Computed values

hybrid DFT (HSE06) predicts that ZnCuNi2 (Fm-3m, No. 225) has a calculated Eg of 0.00 eV.
r2SCAN+rVV10 gives Sn3SSe2Te3 (P3m1, No. 156) a density ρ of 5.943 g/cm^3, a mean nearest-neighbor separation of 2.804 angstrom, a unit cell dimension a of 3.941 angstrom, a c lattice constant of 19.30 angstrom and an average distance from the Sn site to its first coordination shell of 2.801 angstrom.
DFT-PBEsol gives InCd2SbO6 (R3, No. 146) an electron band mass of 0.15 m₀.
DFT (r2SCAN) predicts that BiLa2As (P4/mmm, No. 123) (at 1.5 gigapascals) has a cell volume per atom of 32.6 Å³ per atom.
MACE-MPA-0 (machine-learned potential) predicts that L12 Pd3V (+0.5% biaxial strain parallel to (001)) has a strain energy of 0.586 meV/atom and an avg. in-plane stress (+ = tension) of 1.237 GPa.
DFT-PBEsol predicts that B2 AlRh (Pm-3m, No. 221) (-0.75% biaxial strain parallel to (001)) has a cell volume per atom of 13.2 Å³ per atom.
hybrid DFT (HSE06) gives PbRbCl3 (R-3, No. 148) (-0.8% biaxial strain parallel to (11-20)) a cell volume per atom of 37.0 Å³ per atom.
DFT-PBEsol predicts that Pt3Al (Pm-3m) (+2% biaxial strain in the (111) plane, other dimensions held) has a mean density of states in a window of roughly ±0.2 eV centred on EF of 0.697 states/eV per atom, a Fermi-surface average of vF of 3.756 10⁵ m/s, a strain energy of 18.56 meV/atom and an avg. in-plane stress (+ = tension) of 10.41 GPa.
SevenNet-0 (machine-learned potential) gives Cd3Hg2S4Te (R3m, No. 160) ((10-10)-plane biaxial strain: +2.25%, cell clamped out of plane) a strain energy of 8.634 meV/atom and an avg. in-plane stress (+ = tension) of 2.065 GPa.
DFT-PBEsol predicts that Pt4ErSr2Si3 (P-4m2, No. 115) (-2% biaxial strain parallel to (001)) has a unit cell dimension a of 4.212 angstrom, a c lattice constant of 10.83 angstrom, a density ρ of 10.43 g/cm^3, a mean nearest-neighbor separation of 2.635 angstrom, a d_min(Si–first shell) of 2.400 angstrom and a maximum first-shell bond length around silicon of 2.978 angstrom.
r2SCAN+D3(BJ) predicts that C2H5Cl (P21/c, No. 14) (at 3 gigapascals) (remark: doubtful) has a lowest zone-centre optic mode frequency (negative when imaginary) of 53.43 cm^-1.
DFT (r2SCAN) gives Bi2InAu2 (P63/mmc, No. 194) (at 8 gigapascals) a calculated Eg of 0.00 eV.
DFT (r2SCAN) gives BaSiOSe2 (P212121, No. 19) a cell volume per atom of 25.4 Å³ per atom.
EAM (force field) predicts that Ni5Pd (C2/m, No. 12) has a cell volume per atom of 11.6 Å³ per atom.
DFT (r2SCAN) predicts that Cu3IrTa4 (Pmmm, No. 47) (uniaxial [010] strain of +1.5%) has a mean density of states in a window of roughly ±0.2 eV centred on EF of 0.725 states/eV per atom, a strain energy of 0.814 meV/atom and a uniaxial normal stress (compression negative) of 1.414 GPa.
DFT (r2SCAN) gives CaAuZn2Ga (I4mm) (on the lattice of SrAuZn2Ga) a mean nearest-neighbor separation of 2.716 angstrom and a Ca-site bond length averaged over the 16 nearest neighbours of 3.413 angstrom.
optB86b-vdW gives AuTa4C2As (P-6m2, No. 187) (+0.8% biaxial strain parallel to (0001)) a mean density of states in a window of roughly ±0.2 eV centred on EF of 0.334 states/eV per atom.
HSE06+D3(BJ) gives C7H11NO5 (P-1, No. 2) (uniaxial [010] strain of -2%) (remark: doubtful) an electron band mass of 6.59 m₀.
MACE-MPA-0 (machine-learned potential) gives In3Pu (Pm-3m, No. 221) a cell volume per atom of 25.4 Å³ per atom.
SevenNet-l3i5+D3(BJ) (machine-learned potential) predicts that Hg2Cd5Se2Te5 (R3m, No. 160) has an enthalpy of formation of -0.32 eV per atom.
EAM (force field) gives Al5Mo (R32, No. 155) (remark: doubtful: it relaxed to a cell whose proportions differ from the given one's by over 8%) a C44 of 12.51 GPa, a Voigt-Reuss-Hill Poisson ratio ν_VRH of 0.370, a speed of sound (longitudinal, polycrystalline) of 5.156 km s⁻¹, a shear sound speed (polycrystalline) of 2.341 km s⁻¹ and a θD from elastic constants of 304.5 K.
hybrid DFT (HSE06) predicts that PdRhMo6 (Pm-3, No. 200) has a mean density of states in a window of roughly ±0.2 eV centred on EF of 0.868 states/eV per atom.
PET-OMat-S (machine-learned potential) gives AgYLa2 (I4/mmm, No. 139) a C44 of 27.30 GPa, a Voigt-Reuss-Hill Poisson ratio ν_VRH of 0.255, a speed of sound (longitudinal, polycrystalline) of 3.099 km s⁻¹, a shear sound speed (polycrystalline) of 1.778 km s⁻¹ and a θD from elastic constants of 187.2 K.
DFT (r2SCAN) predicts that Co8MoWTi2 (P3m1, No. 156) (strained +5.4% in shear between [0001] and [1-100]) (remark: doubtful) has a mean density of states in a window of roughly ±0.4 eV centred on EF of 1.077 states/eV per atom, a spin polarization P close to the Fermi level of -34.58 %, a highest spin moment of any atom of 1.770 μB, a strain energy of 7.452 meV/atom and a stress in shear of 3.579 GPa.
SOGGA11 predicts that WNi7 (P-6m2) has an enthalpy of formation of 0.00 eV per atom.
DFT (r2SCAN) predicts that AgAlS2 (P3m1) has a calculated Eg of 2.31 eV. Experimentally, AgAlS2 (chalcopyrite, I-42d) has a band gap of 3.13 eV.
DFT (r2SCAN) gives Pb3S2Te (Immm) a unit cell dimension a of 4.342 angstrom, a cell parameter along the b axis of 6.222 angstrom, a c lattice constant of 13.06 angstrom, a density ρ of 7.653 g/cm^3 and a mean nearest-neighbor separation of 3.000 angstrom.
GLLB-SC gives SnS2 (Fd-3m, No. 227) an electron band mass of 0.46 m₀.
rVV10 predicts that C7H7ClO4 (P-1, No. 2) (remark: without LO-TO splitting) has a highest Γ-point phonon frequency of 3446 cm^-1.
OFR2 gives AlSc5ZrAs2 (Amm2, No. 38) a mean density of states in a window of roughly ±0.2 eV centred on EF of 1.137 states/eV per atom.
hybrid DFT (HSE06) predicts that AuPd2Ta (I4/mmm, No. 139) has a C13 of 174.7 GPa, a C33 of 313.0 GPa, a C44 of 105.8 GPa, a Voigt-Reuss-Hill Poisson ratio ν_VRH of 0.345, a speed of sound (longitudinal, polycrystalline) of 4.563 km s⁻¹ and a shear sound speed (polycrystalline) of 2.221 km s⁻¹.
DFT (r2SCAN) gives AgPtB (P-3m1) (-1% uniaxial strain along [11-20]) a cell volume per atom of 13.5 Å³ per atom.